Computed values

Compound & System & Functional & Remark & Result \\
\hline
loss of one H atom from adsorbed HCHO to the Mo(111) surface, leaving HCO* and H* & - & harmonic transition-state theory on RPBE//rev-vdW-DF2 & - & base-10 logarithm of the forward reaction rate constant in s⁻¹ at 200 °C 8.6; base-10 logarithm of the forward reaction rate constant in s⁻¹ at 300 °C 9.5; base-10 logarithm of the forward reaction rate constant in s⁻¹ at 400 °C 10.1; 300 °C reverse rate constant per site at unit coverages, log10(k/s⁻¹) 8.1; log10 of the fraction of gas-phase collisions with the surface that lead to reaction at 300 °C 0.0 \\
reaction H2* → 2 H* on Ru(0001) precovered with 1.3 dmpd per nm² & 1.59 nm² cell, dmpd: 2,4-dimethylpentadienyl & harmonic transition-state theory on optB88-vdW//rev-vdW-DF2 & the same calculation in rev-vdW-DF2 missed its lab check on clean surfaces' barriers & base-10 logarithm of the forward reaction rate constant in s⁻¹ at 200 °C 11.5; base-10 logarithm of the forward reaction rate constant in s⁻¹ at 300 °C 11.8; base-10 logarithm of the forward reaction rate constant in s⁻¹ at 400 °C 12.0; 300 °C reverse rate constant per site at unit coverages, log10(k/s⁻¹) 7.7; log10 of the reactive sticking coefficient at 300 °C, neglecting site blocking by the layer 0.0 \\